| crystal | system | theory | remark | result |
|---|---|---|---|---|
| clean Si(111)-2×2 with adatoms | reaction PH2C(CH3)3(g) → PHC(CH3)3* + H* (dissociative adsorption; PHC(CH3)3 goes to the Si rest atom and H to the Si adatom) at an adatom and the nearest rest atom (bare Si and bare Si), 1.54 nm² cell | rev-vdW-DF2//r2SCAN+rVV10 | r2SCAN+rVV10 missed its lab check on barriers; the path was followed in a higher electronic state; the surface has already gained unpaired spins | forward reaction barrier from the adsorbed state 0.17 eV |
| amorphous In-Ga-Zn oxide (In:Ga:Zn = 2:1:3) | O atom (bonded to 1 In and 3 Zn; to 1 In and 2 Zn without the defect; 3.65 Å from the defect) at interstitial H (charge -1; as a hydroxyl; nearest metals Zn at 2.5 Å, In at 2.5 Å, Zn at 2.5 Å, Zn at 2.6 Å and In at 2.7 Å) | HSE06 on r2SCAN geometries | such values missed their lab check; a learned potential made the glass; it may ionize in a larger cell; metals trap two of the electrons, and in HSE06 such forms are almost never as stable as charge +1 | ¹⁷O quadrupolar coupling constant C_Q -3.34 MHz |
| In-Ga-Zn oxide (amorphous, 3:2:1 metal atomic ratio) | H atom (of a hydroxyl; nearest O at 0.972 and 2.03 Å; its O has In at 2.23 Å (which has 6 O), In at 2.27 Å (6 O), In at 2.27 Å (6 O)) at interstitial H (charge -1; as a hydroxyl; nearest metals In at 2.6 Å, In at 2.6 Å, Ga at 2.7 Å, In at 2.7 Å and Ga at 3.0 Å) | DFT (r2SCAN) | such values missed their lab check, which had only other elements; a learned potential made the glass; it may ionize in a larger cell; metals trap two of the electrons, and in HSE06 such forms are almost never as stable as charge +1 | nuclear quadrupole coupling constant C_Q of ²H 0.276 MHz; quadrupole asymmetry parameter η 0.04 |
| monoclinic ZrO$_2$ | substitutional F impurity at the O site neighboring a substitutional Ti impurity at the Zr site, charge 0, spin 1/2, on the O site with 3 Zr at a mean 2.09 Å, about C1 symmetry, nucleus: Zr with 7 O at 2.07 to 2.26 Å, 3.41 Å from the atom with the most spin | hybrid DFT (HSE06) | - | atomic spin population (Voronoi partitioning) 0.003 electrons; atomic s spin population ρ$_s$ (PAW sphere) 0.001 electrons; atomic d spin population ρ$_d$ (PAW sphere) 0.002 electrons |
| splitting of surface-bound Al(CH$_3$)$_2$Cl into adsorbed Al(CH$_3$)$_2$ and one chlorine adatom on the aluminum-terminated (110) face of Al$_3$Ti precovered with 8.6 bromine atoms per square nanometer | simulation cell of 1.4 nm² in the surface plane | harmonic transition-state theory on RPBE//rev-vdW-DF2 | the surface itself rearranges; the layer rearranges into a lower form than its reference; the layer has a lower arrangement that the search missed; counts from the reactant's rearranged layer; the top may be too high, as its layer is in a higher form than the reactant's; may include a further rebuilding of the surface; may be too fast, as any rise to the separated fragments isn't counted; the reactant is unbound in this method, so this means little | log10(k$_f$/s⁻¹) at 200 °C -8.0; log10(k$_f$/s⁻¹) at 300 °C -4.6; log10(k$_f$/s⁻¹) at 400 °C -2.3 |
| subsurface oxygen occupying an interstitial position in Ir(111) | least tightly bound of 9 adsorbed O per cell (15.5 per nm²), incorporated at its most favorable site 2.15 to 4.3 Å into the slab, with the others kept on the surface | rev-vdW-DF2 | - | height of the oxygen atom over the uppermost atoms of the pristine surface -3.69 Å; shortest O–Ir distance 1.95 Å; distance from O to its nearest O neighbor in the adlayer 5.34 Å; atoms-in-molecules (AIM) charge of oxygen -0.85 e |
| hydroxylated rutile-SnO$_2$(110) carrying 4.7 terminal OH nm⁻² and 4.7 bridging OH nm⁻² | reaction O-H* + Sn(NEtMe)4 → O-Sn(NEtMe)3* + HNEtMe (first ligand exchange), 1.29 nm² slab cell | rev-vdW-DF2//r2SCAN+rVV10 | r2SCAN+rVV10 missed its lab check on barriers; a barrierless path may exist; a lower path may exist; other bonds change too; sensitive to the slab's thickness | max(E$_j$ − E$_i$) over all states i and later states j of the reaction path, including the desorbed state 0.87 eV |
| tantalum impurity at a Σ13 (320)/[001] symmetric tilt grain boundary in face-centered cubic copper | dopant on Cu site, 4.34 dopant atoms/nm² | LAK + Landauer transport | the same calculation in r2SCAN missed its lab check on pure metals' clean boundaries; may not be converged | increase in resistance-area product over the clean boundary 0.739 fΩ m²; specific resistance 0.859 fΩ m²; average probability of electron reflection 50.0 %; Landauer conductance per unit area 0.5813 ×10¹⁵ S/m² |
| non-crystalline InGaZnO$_4$ formed by cooling at 3 kelvin per picosecond | O atom (bonded to 2 In and 2 Zn; 3.51 Å from the defect) at an O vacancy (charge 0; the missing O was bonded to 1 In, 1 Ga and 1 Zn; nearest metals Zn at 1.5 Å, In at 1.6 Å, Ga at 2.6 Å, Ga at 3.3 Å and In at 3.7 Å) | DFT (r2SCAN) | not checked against measurements; a learned potential made the glass; with the core hole its sign may differ | ΔE$_B$(O 1s, initial state) with respect to the pristine-film O average 0.08 eV; initial-state O 1s core-level binding energy shift relative to the same atom in the defect-free structure -0.19 eV |
| Ge(001)-(2×1)-Cl surface | reaction GeH4(g) + Cl* → GeH3* + HCl(g) (exchange with a surface group; the two bonds swap partners) at a surface Sn atom next to Ge, 2.56 nm² slab cell | rev-vdW-DF2//r2SCAN+rVV10 | not checked against measurements | forward reaction barrier from the adsorbed state 1.33 eV; transition state energy with respect to the isolated reactants 1.20 eV; E$_a$,rev (from adsorbed products) 1.26 eV; max(E$_j$ − E$_i$) over all states i and later states j of the reaction path, including the desorbed state 1.33 eV |
| ZnO | substitutional Ag impurity at the Zn site neighboring a substitutional Li impurity at the Zn site, charge 0, spin 1, about Cs symmetry, nucleus: Zn with 4 O at 1.95 to 2.01 Å, 3.26 Å from the atom with the most spin | PBEsol on HSE06 geometries | - | ⁶⁷Zn quadrupolar coupling constant C$_Q$ 10.2 MHz; atomic spin population (Voronoi partitioning) 0.012 electrons |
| clean Si0.25Ge0.75(001)-2×1 | band of the Si-Si stretch of SiH2 bonded to C and Si (mixed with the motion of the slab's own bonds; one mode per cell) at the reacting site after the step SiH3CH3(g) → SiH2CH3* + H* (at the two atoms of one dimer (bare Si and bare Si)), 2.5 nm² cell | rev-vdW-DF2 | not checked against measurements; the product may have lower forms | IR intensity per cell from the dynamic dipole normal to the surface 0.6 km/mol |